Calculated properties

* FePt2Cu(114) surface in I4/mmm, No. 139: r²SCAN work function Φ 4.5 eV
* KCoAs(001) surface in P4/nmm, No. 129, no spin: r²SCAN+rVV10 work function Φ 2.6 eV
* SrLa5Ni2N6 in P4/mmm, (111) surface: r²SCAN work function Φ 2.0 eV
* ordered FeAs0.5P0.5(101) surface in P21/m, No. 11: GGA-PBEsol work function Φ 5.0 eV
* Y6Ni2Ag(011) surface in Immm, No. 71, no spin: r²SCAN work function Φ 3.1 eV
* Ir2P in Fm-3m, (111) surface: r²SCAN work function Φ 5.0 eV
* Co2Be(105) surface in I4/mmm, No. 139: r²SCAN work function Φ 4.7 eV
* CaAuAs in P63/mmc, (10-11) surface: r²SCAN+rVV10 work function Φ 3.0 eV
* NiPd2Cd(101) surface in P4/mmm, No. 123: GGA-PBEsol work function Φ 4.7 eV
* LiSc5P4S2(0001) surface in R-3m, No. 166: r²SCAN work function Φ 2.9 eV
* YNi2 in P63/mmc, (10-11) surface, no spin: r²SCAN work function Φ 2.9 eV
* LuFe3(0001) surface in R-3m, No. 166: r²SCAN work function Φ 3.1 eV